Simulation summary

Within DFT (r2SCAN), monoclinic GaZrO4 in C2/m is found to have a density of 5.01 g/cm³, an energy above competing phases of 82 meV/atom and a cohesive energy of 5.98 eV/atom.
Within DFT (r2SCAN), triclinic Sr2RuIO6 in P-1 is found to have a net moment of 0.0 μB/atom.
Within DFT (r2SCAN), full-Heusler Co2MnSi is found to have a shear modulus of 129 GPa and a Young's modulus of 328 GPa.
tetragonal Cu(OH)Br in I4/mmm was studied in r2SCAN+rVV10, where its volume equals 13 Å³/atom.
SrLa2Al2VO9 in I4/mmm was studied in hybrid DFT (HSE06), where its energy of formation equals -3.2 eV/atom.
Zr2Nb3Fe7 in P-3m1 was studied in DFT (PBEsol), where its energy of formation equals -0.2 eV/atom.
Nb5Ru4B in P-1 was studied in DFT (r2SCAN), where its energy of formation equals -0.4 eV/atom.
Within DFT (r2SCAN), a (331)-oriented surface of cubic PdPt7 in Fm-3m is found to have a surface energy of 1.9 J/m2.
triclinic Mo2Sb3P2 in P1 was studied in r2SCAN+rVV10, where its energy of formation equals -0.4 eV/atom.
Within r2SCAN+U, orthorhombic Cu5O4 in Pmmm is found to have a calculated band gap of 0.7 eV.
Within DFT (r2SCAN), ZrTiCr2As2 in Pmc21 is found to have a volume of 16 Å³/atom.
Within DFT (r2SCAN), trigonal NaCa6Mn7Te14 in P-3 is found to have a shear modulus of 21 GPa and a Young's modulus of 55 GPa.
orthorhombic SnOF2 in Immm was studied in hybrid DFT (HSE06), where its calculated least direct gap equals 4.31 eV and its density equals 4.90 g/cm³. When SnOF2 (cubic) is measured, the density is 4.77 g/cm³.
The (0001) surface of LaCuS2 in P3m1 was studied in DFT (r2SCAN) (remark: may be polar), where its surface energy equals 0.4 J/m2.
orthorhombic NbWCo in Imma was studied in DFT (r2SCAN), where its energy of formation equals 0.1 eV/atom.
orthorhombic LiTaNb2N4 in Pnnm was studied in G0W0@HSE06 with spin-orbit coupling, where its inversion energy by G0W0 (negative if inverted) equals -0.53 eV, its margin of the class by G0W0 equals 0.53 eV and its lasting inversion energy by G0W0 equals -0.53 eV.
monoclinic CrGa4Ge in C2/m was studied in DFT (r2SCAN), where its energy above competing phases equals 58 meV/atom.
Within r2SCAN+U, rhombohedral Fe2MoO6 in R3m is found to have an energy of formation of -1.7 eV/atom.
monoclinic Li2MgCdHfO5 in Cm was studied in DFT (r2SCAN), where its shear modulus equals 73 GPa and its Young's modulus equals 184 GPa.
trigonal CoBi3 in P-3m1 was studied in r2SCAN+rVV10 (remark: the magnetic order is undecided), where its net moment equals 0.5 μB/atom.
Within r2SCAN+rVV10, In3P2 in Pm is found to have a volume of 26 Å³/atom.
Within r2SCAN+U+rVV10, triclinic NiNbF8 in P-1 is found to have a density of 3.92 g/cm³ and an energy above competing phases of 21 meV/atom.
tetragonal Fe2Ni2Ir in I4/mmm was studied in DFT (r2SCAN), where its density equals 11.63 g/cm³, its energy above competing phases equals 53 meV/atom, its cohesive energy equals 5.26 eV/atom and its states at Fermi level equals 0.42 per eV per atom.
hexagonal LaAuSe in P63/mmc was studied in r2SCAN+rVV10, where its volume equals 24 Å³/atom.
LiReO4 in F-43m was studied in DFT (r2SCAN), where its energy of formation equals -2.0 eV/atom. Experimentally, LiReO4 (phase not stated) has a formation enthalpy of -253.4 kcal/mol (298 K).
monoclinic SrTi3Au5 in P21/m was studied in DFT (r2SCAN), where its density equals 11.15 g/cm³, its energy above competing phases equals 64 meV/atom, its cohesive energy equals 4.18 eV/atom and its states at Fermi level equals 0.61 per eV per atom.
triclinic SnMo2O5 in P-1 was studied in r2SCAN+rVV10, where its net moment equals 0.0 μB/atom.
triclinic Cs8O(N3)3(SeO4)F in P1 was studied in r2SCAN+rVV10, where its bulk modulus equals 14 GPa.
Within DFT (r2SCAN), tetragonal TaGa2Ge2 in P42/m is found to have a net moment of 0.0 μB/atom.
Within r2SCAN+U, monoclinic BaW2O6 in C2/m (remark: the magnetic order is undecided) is found to have a largest atomic moment of 0.45 μB, a magnetisation of 0.17 T and a lead of parallel spins over the best other order of 0.0 meV per magnetic atom.
Within r2SCAN+U, monoclinic Ba11Fe6O8(AsO4)8 in C2/m is found to have a volume of 16 Å³/atom.
orthorhombic Sr2MnO3 in Pnma was studied in hybrid DFT (HSE06), where its calculated band gap equals 3.3 eV.